Computed values

formula & system & functional & remark & result \\
\hline
Ru (0001), bare & (cyclopentadienyl)tris(dimethylamido)hafnium adsorbed on a full inhibitor layer of 3-hexyne (bound by hexyne → C6H9* + ½ H2; 3.2 per nm²), A = 1.57 nm², P = 10 Pa & transition-state theory on optB88-vdW//r2SCAN+rVV10 & not checked against measurements; with estimated vibrations & log10 of the equilibrium fractional coverage by the intact molecule at 250 °C, ignoring reactions -6.1 \\
bare Cu(111) & MoCl5 adsorbed on a full inhibitor layer of acetylacetone (enol) (bound by Hacac → C5H7O2* + ½ H2; 2.7 per nm²), less one molecule per cell,, 1.48 nm² cell, gas at 10 Pa & transition-state theory on r2SCAN+rVV10 & not checked against measurements; with estimated vibrations & log10 of the equilibrium fractional coverage by the intact molecule at 400 °C, ignoring reactions 0.0 \\
methyl-functionalized amorphous SiO$_{2}$ (model of SiOCH) with 2.8 Si-CH$_{3}$/nm² and 1.4 OH/nm² & bis(cyclopentadienyl)dihydridomolybdenum adsorbed, A = 1.45 nm², P = 10 Pa & transition-state theory on r2SCAN+rVV10 & not checked against measurements; one patch of a glass that a learned potential made; the slab may have a lower form & log10 of the equilibrium fractional coverage by the intact molecule at 250 °C, ignoring reactions -5.7 \\
clean TiN(100) surface & MoCl5 adsorbed on a full inhibitor layer of butanal (bound by butanal → C4H7O* + ½ H2; 5.6 per nm²), less one molecule per cell,, A = 1.78 nm², P = 10 Pa & transition-state theory on rev-vdW-DF2//r2SCAN+rVV10 & not checked against measurements; its electronic state is in doubt; the adsorbed precursor is ionized, so this holds only at about one per cell; with estimated vibrations & log10 of the equilibrium fractional coverage by the intact molecule at 400 °C, ignoring reactions -3.9 \\
OH-terminated amorphous TiO$_{2}$ (4.1 OH nm⁻²) & dicarbonyl(methylcyclopentadienyl)(nitrosyl)molybdenum adsorbed, A = 1.46 nm², P = 10 Pa & transition-state theory on HSE06-D3(BJ)//r2SCAN+rVV10 & not checked against measurements; one patch of a glass that a learned potential made & log10 of the equilibrium fractional coverage by the intact molecule at 250 °C, ignoring reactions -3.5 \\
AlN(0001) with three NH$_{2}$ and one NH$_{3}$ per four surface Al atoms & dicarbonyl(cyclopentadienyl)(ethyl)ruthenium adsorbed, A = 1.00 nm², P = 10 Pa & transition-state theory on HSE06-D3(BJ)//r2SCAN+rVV10 & not checked against measurements; the polar slab has an unscreened field & log10 of the equilibrium fractional coverage by the intact molecule at 250 °C, ignoring reactions -8.3 \\
OH-terminated amorphous HfO$_{2}$ (6.7 OH nm⁻²) & tetrakis(dimethylamido)hafnium adsorbed on a full inhibitor layer of CF3COOH (bound by CF3COOH + OH* → C2O2F3* + H2O; 4.2 per nm²), less one molecule per cell,, A = 1.19 nm², P = 10 Pa & transition-state theory on ωB97M-V//r2SCAN+rVV10 & not checked against measurements; one patch of a glass that a learned potential made; with estimated vibrations & log10 of the equilibrium fractional coverage by the intact molecule at 250 °C, ignoring reactions -6.3 \\
OH-terminated amorphous Al$_{2}$O$_{3}$ (7.2 OH nm⁻²) & MoO2Cl2 adsorbed on a full inhibitor layer of pivalic acid (bound by tBuCOOH + OH* → C5H9O2* + H2O; 3.6 per nm²), less one molecule per cell,, A = 1.11 nm², P = 10 Pa & transition-state theory on optB88-vdW//r2SCAN+rVV10 & not checked against measurements; one patch of a glass that a learned potential made; the slab has a lower form; with estimated vibrations & log10 of the equilibrium fractional coverage by the intact molecule at 400 °C, ignoring reactions -5.4 \\
amorphous Si$_{3}$N$_{4}$ with 4.3 NH$_{2}$ and 4.3 NH per 100 Å² of surface & TiCl4 adsorbed on a full inhibitor layer of acetylacetone (enol) (bound by Hacac + NH2* → C5H7O2* + NH3; 3.4 per nm²), less one molecule per cell,, A = 1.16 nm², P = 10 Pa & transition-state theory on HSE06-D3(BJ)//r2SCAN+rVV10 & not checked against measurements; one patch of a glass that a learned potential made; the slab has a lower form; with estimated vibrations & log10 of the equilibrium fractional coverage by the intact molecule at 250 °C, ignoring reactions -3.9 \\
bare W(110) & MoO2Cl2 adsorbed on a full inhibitor layer of butanal (bound by butanal → C4H7O* + ½ H2; 4.0 per nm²), 1.48 nm² cell, gas at 10 Pa & transition-state theory on rev-vdW-DF2//r2SCAN+rVV10 & not checked against measurements; with estimated vibrations & log10 of the equilibrium fractional coverage by the intact molecule at 400 °C, ignoring reactions -6.6 \\
Co (0001), bare & HfCl4 adsorbed on a full inhibitor layer of butanal (bound by butanal → C4H7O* + ½ H2; 6.1 per nm²), less one molecule per cell,, A = 1.47 nm², P = 10 Pa & transition-state theory on r2SCAN+rVV10 & not checked against measurements; the reference layer relaxed to a lower form; with estimated vibrations & log10 of the equilibrium fractional coverage by the intact molecule at 250 °C, ignoring reactions -10.0 \\
wurtzite CoO(0001) with 5.7 bridging OH per nm² (a model of cobalt's native oxide) & H2O adsorbed on a full inhibitor layer of aniline (bound by aniline + OH* → C6H6N* + H2O; 3.6 per nm²), 1.40 nm² cell, gas at 10 Pa & transition-state theory on rev-vdW-DF2//r2SCAN+rVV10 & r2SCAN+rVV10 missed its lab check on layers' densities and losses; includes a rearrangement of the surface; this method nearly closes the oxide's gap & log10 of the equilibrium fractional coverage by the intact molecule at 250 °C, ignoring reactions -5.6 \\
bare Pt(111) & MoO2Cl2 adsorbed on a full inhibitor layer of aniline (bound by aniline → aniline*; 1.8 per nm²), 1.67 nm² cell, gas at 10 Pa & transition-state theory on r2SCAN+rVV10 & not checked against measurements; with estimated vibrations & log10 of the equilibrium fractional coverage by the intact molecule at 400 °C, ignoring reactions -2.6 \\
Mo (110), bare & bis(ethylcyclopentadienyl)ruthenium adsorbed on a full inhibitor layer of butylphosphonic acid (bound by BuPO3H2 → PC4H10O3* + ½ H2; 5.9 per nm²), A = 1.54 nm², P = 10 Pa & transition-state theory on optB88-vdW//r2SCAN+rVV10 & not checked against measurements; with estimated vibrations & log10 of the equilibrium fractional coverage by the intact molecule at 250 °C, ignoring reactions -8.6 \\
amorphous Si$_{2}$N$_{2}$O with surface coverages of 1.7 nm⁻² for NH$_{2}$, 3.4 nm⁻² for OH and 3.4 nm⁻² for NH & AsH3 adsorbed, A = 1.18 nm², P = 10 Pa & transition-state theory on ωB97M-V//r2SCAN+rVV10 & not checked against measurements; one patch of a glass that a learned potential made; the slab has a lower form & log10 of the equilibrium fractional coverage by the intact molecule at 250 °C, ignoring reactions -8.0 \\
Si(110), with one H on each top Si atom & GeH4 adsorbed, 1.25 nm² cell, gas at 10 Pa & transition-state theory on ωB97M-V//r2SCAN+rVV10 & not checked against measurements & log10 of the equilibrium fractional coverage by the intact molecule at 250 °C, ignoring reactions -8.4 \\
disordered RuO$_{2}$ adlayer on Ru(0001) with surface OH coverage of 3.8 per nm² (model of native RuOx on Ru) & tetrakis(dimethylamido)hafnium adsorbed on a full inhibitor layer of acetic acid (bound by AcOH + OH* → C2H3O2* + H2O; 3.8 per nm²), less one molecule per cell,, A = 1.57 nm², P = 10 Pa & transition-state theory on optB88-vdW//r2SCAN+rVV10 & not checked against measurements; a better pose may have been missed; its electronic state is in doubt; one patch of a glass that a learned potential made; the reference layer relaxed to a lower form; with estimated vibrations & log10 of the equilibrium fractional coverage by the intact molecule at 250 °C, ignoring reactions -3.6 \\
OH-terminated amorphous Ta$_{2}$O$_{5}$ (4.7 OH nm⁻²) & tetrakis(dimethylamido)hafnium adsorbed on a full inhibitor layer of aniline (bound by aniline + OH* → C6H6N* + H2O; 3.9 per nm²), A = 1.27 nm², P = 10 Pa & transition-state theory on r2SCAN+rVV10 & not checked against measurements; one patch of a glass that a learned potential made; the slab has a lower form; with estimated vibrations & log10 of the equilibrium fractional coverage by the intact molecule at 250 °C, ignoring reactions -8.9 \\